Computed values

amorphous indium zinc oxide with an atomic In:Zn ratio of 1:2, Zn atom (bonded to 5 O; 3.56 Å from the defect) at interstitial H (charge -1; as a hydroxyl; nearest metals In at 2.5 Å, In at 2.6 Å, In at 2.8 Å, In at 2.9 Å and In at 3.3 Å) by r²SCAN (remark: such values missed their lab check; a learned potential made the glass; metals trap two of the electrons, and in HSE06 such forms are almost never as stable as charge +1; includes a lasting rearrangement of the glass) → ⁶⁷Zn C_Q 11.6 MHz, quadrupolar asymmetry parameter ηQ 0.72
wurtzite AlN with Zn on 8.33% of the cation sites and Ti on 8.33% of the cation sites, (0001) film at +1% biaxial strain, one quasi-random Al40Zn4Ti4N48 cell, uniform polarization reversal through the layered hexagonal structure by PBEsol (remark: not checked against measurements) → polarization switching barrier 251.4 meV per formula unit, energy of the polarization-reversed state with respect to the starting state, for a fixed dopant arrangement 2.7 meV per formula unit, ½ΔP on switching, c-axis component 124.2 μC cm⁻²
GaAl3P4 (gallium aluminum phosphide) (P-43m), K dopant on a Ga site, ordered phase of the alloy by DD-RSH-CAM → nearest-neighbor K-P distance (charge state -2) 2.80 Å, off-centre displacement of the K atom at charge -2 0.36 Å
unpassivated (010) face of β-Ga2O3, ordered monolayer of the amine C4H11N (R-NH2 → RNH2*, R = butyl) by r2SCAN+rVV10 on rev-vdW-DF2 geometries (remark: not checked against measurements; the uncoated surface has a lower, rebuilt form; a small difference, which magnifies errors; at one density or more, includes a rearrangement of the surface) → reaction energy ΔEr per molecule inserted into the monolayer (from 1.46 to 2.91 molecules/nm², negative if downhill) -1.9 eV, reaction energy ΔEr per molecule inserted into the monolayer (from 2.91 to 4.37 molecules/nm², negative if downhill) -1.7 eV
substitutional P at the Si site 5.4 Å below the Sc-terminated ScSi(010) surface, axis convention c < a < b by rev-vdW-DF2 (remark: this method missed its lab check on pure metals; run without spin, though it may be magnetic) → ΔE_sub (P from PH3(g) − 3/2 H2(g), Si to Si(s)) -0.97 eV
corundum (alumina), Zn dopant on an Al site paired with a Zn dopant on an Al site, charge -1, spin 1/2, about C1 symmetry, nucleus: O with 3 Al at 1.83 to 1.96 Å and 1 Zn at 2.14 Å, 2.48 Å from the atom with the most spin by r2SCAN on HSE06 geometries (remark: HSE06, which gave the structure, may spread the hole too far; in a test radical the isotropic part was over 25% off the all-electron value) → ¹⁷O isotropic hyperfine coupling constant -23.8 MHz, uniaxial hyperfine constant b of the oxygen-17 nucleus (A∥ = a + 2b) -20.7 MHz
a-InGaZnO (In:Ga:Zn = 5:1:6), O atom (bonded to 2 In and 2 Zn; 2.66 Å from the defect) at an O vacancy with one H 3.7 Å away (charge -1; as H on metal; the missing O was bonded to 2 In and 2 Zn; the metals nearest to the vacant site are Zn at 1.8 Å, In at 2.0 Å, Zn at 2.3 Å, In at 2.7 Å and In at 3.4 Å) by LAK on r2SCAN geometries (remark: such values missed their lab check; a learned potential made the glass; it may ionize in a larger cell; metals trap two of the electrons, and in HSE06 such forms are almost never as stable as charge +1) → ¹⁷O NMR quadrupolar coupling parameter C_Q -2.51 MHz
GaAs (space group F-43m) doped with 6.9×10²⁰ cm⁻³ Ti occupying 3.12% of the Ga sublattice, neutral dopant in a -42m configuration, repeated periodically, cell clamped at the dopant-free r2SCAN lattice, SO coupling ignored by r²SCAN (remark: not checked against measurements; another form is close in energy, and other methods may prefer it) → magnetic moment per dopant atom 1 μB, μ(Ti) 0.83 μB, local magnetic moment on the neighbors of Ti -0.07 μB
RhCl(PF3)2 adsorbed on Rh(211) precovered with 11.2 B per nm², 1.78 nm² cell by optB88-vdW//rev-vdW-DF2 (remark: the same calculation in rev-vdW-DF2 missed its lab check on clean surfaces; the surface itself rearranges; a bond is so stretched that an adsorbate may be little more than its pieces; it may split as it lands; an adsorbed state may be short-lived; the clean surface was searched harder than the layer) → coverage-induced change in adsorption energy from the clean surface (positive if weaker) 0.21 eV
amorphous In-Ga-Zn oxide (In:Ga:Zn = 1:1:2), Ga atom (neighbours O at 1.83, 1.84 and 1.84 Å; H at 1.63 Å; nearest metal Zn at 3.10 Å; 1.63 Å from the defect) at an O vacancy holding one H (charge +1; as H on metal; the missing O was bonded to 2 Ga and 1 Zn; nearest metals Ga at 1.8 Å, Zn at 2.2 Å, Ga at 2.9 Å, Zn at 3.1 Å and Zn at 3.2 Å) by r²SCAN (remark: not checked against measurements; a learned potential made the glass; includes a lasting rearrangement of the glass; without the cell's charged background, about 0.2 eV higher per unit of positive charge; with the core hole its sign may differ) → Ga 1s XPS binding energy shift (initial-state approximation) referenced to the mean of all Ga sites in the defect-free film 0.36 eV, initial-state chemical shift of the Ga 1s XPS binding energy from the same atom's defect-free value 0.35 eV
h-boron nitride, B monovacancy, spin state with total moment 1 μB for defect charge -2 and 0 μB for defect charge -3, metastable form of the defect at charge -2 by DD-r2SCAN (remark: an unsure charge correction) → (-2/-3) CTL above the VBM 5.04 eV, (-2/-3) CTL below the CBM 1.70 eV
substitutional In on an Hf site near the amorphous HfO2/amorphous InGaZn4O7 interface, d = 1.1 Å from interface 2 (a-HfO2 side), 6-coordinated by O, EF = EV of a-InGaZn4O7, reservoirs tetragonal In and hcp Hf by HSE06 (remark: one site in one model; not converged with the cell's size; a hybrid's energy for a metal is a doubtful reference; not checked against measurements) → ΔEf, charge state -1 8.85 eV